DFT results

LiCl (P63mc), (11-20) surface, 11.8 Å film / PBE+D3(BJ) / valence band maximum below the vacuum level: 7.59 eV
quartz (SiO2) (P3121), (10-10) face, 15.9 Å film / PBEsol / valence band maximum below the vacuum level: 7.49 eV; vs experiment: SiO2 (amorphous): ionisation energy = 9.4 eV
monoclinic InCu2ScO4 (010) (C2/m), 4.8 Å film / HSE06 / valence band maximum below the vacuum level: 4.91 eV
trigonal Sr2PH (11-20) (P3m1), 8.8 Å film / PBE / valence band maximum below the vacuum level: 3.26 eV